{"compound": "F6NiZr", "space_group": "R-3", "method": "optB88-vdW", "largest local magnetic moment (spin contribution) [μ_B]": 1.710}